Simulation summary

When a neutral Ti_Pd center in tetragonal Ti₃CoPd₂ (P4/mmm) (pure-element reservoirs, 24-atom supercell) is calculated with MACE-MPA-0 (machine-learned potential), the formation enthalpy is 1.3 eV.
When a neutral Hg_Zn center (site 2 of 2) in monoclinic Cd₂HgZn₂S₅ (Cm) (pure-element reservoirs, 30-atom supercell) is calculated with PBEsol+D3 (remark: doubtful: it includes the strain energy of another functional's geometry), the formation enthalpy is 0.8 eV.
When a neutral Se vacancy in SrLaTeSe (R3m) (28-atom cell, from the pure elements) is calculated with PET-OMat-S (machine-learned potential), the formation enthalpy is 4.7 eV.
When a neutral Hᵢ center in trigonal ZrNbMoN₃ (P3̄m1) (pure-element reservoirs, 48-atom supercell) is calculated with PET-MAD-S 1.6 (machine-learned potential), the formation enthalpy is 0.9 eV.
When a neutral Rh_Ti center in cubic TiRhCo₄ (F4̄3m) (pure-element reservoirs, 24-atom supercell) is calculated with PBEsol (remark: doubtful), the formation enthalpy is 1.8 eV.
When a neutral V_Rh center (8-fold site) in tetragonal Rh₃CuAl₂ (P4/mmm) (pure-element reservoirs, 24-atom supercell) is calculated with vdW-DF-cx (remark: doubtful: it includes the strain energy of another functional's geometry), the formation enthalpy is 1.6 eV.
We ran PET-OMat-S+D3(BJ) (machine-learned potential) on a neutral Laᵢ center in hexagonal La₃CrAlS₇ (P6₃) (pure-element reservoirs, 24-atom supercell) (remark: doubtful: the cells may differ in a second way, such as a distortion that only some of them made, so their differences needn't come from the stated change) and found that its formation enthalpy is 1.6 eV.
When a neutral V_Mo center (next to 6 Mo and 2 Ti) in orthorhombic TiMo₃ (Cmmm) (36-atom supercell, Mo-rich conditions) is calculated with r2SCAN, the formation enthalpy is 3.5 eV.
When a neutral V_Se center (site 2 of 3) in monoclinic Ga₄Se₃S (C2/m) (pure-element reservoirs, 32-atom supercell) is calculated with r²SCAN+D3(BJ), the formation enthalpy is 3.3 eV.
We ran LDA on a neutral Inᵢ center in cubic InGa₆AlN₈ (F4̄3m) (pure-element reservoirs, 32-atom supercell) (remark: doubtful: it includes the strain energy of another functional's geometry) and found that its formation enthalpy is 9.2 eV.
When a neutral Sb_Ni center (site 4 of 4) in tetragonal Ni₉Si₂Sb (P4/mmm) (pure-element reservoirs, 48-atom supercell) is calculated with r²SCAN+rVV10, the formation enthalpy is 3.1 eV.
When a neutral Vac_V center (site 3 of 3) in hexagonal VTe₂ (P6̄m2) (36-atom supercell, Te-rich conditions) is calculated with r²SCAN+D3(BJ) (remark: doubtful: it includes the strain energy of another functional's geometry), the formation enthalpy is 1.4 eV.
We ran r2SCAN on a neutral Sb-on-Se antisite in Cu3SbSe4 (P-43m) (32-atom cell, from the pure elements) and found that its formation enthalpy is 1.1 eV.
When a neutral V_As center (site 3 of 4) in rhombohedral InAl₅As₆ (R3) (pure-element reservoirs, 24-atom supercell) is calculated with HSE06 (remark: doubtful: it includes the strain energy of another functional's geometry), the formation enthalpy is 4.8 eV.
When a neutral Cl_S center in rhombohedral ZrSHCl (R3m) (pure-element reservoirs, 28-atom supercell) is calculated with rev-vdW-DF2, the formation enthalpy is 0.7 eV.
We ran PET-OMat-S (machine-learned potential) on a neutral V_Sn center in cubic Ti₆PtSn (Pm3̄) (pure-element reservoirs, 32-atom supercell) and found that its formation enthalpy is 3.7 eV.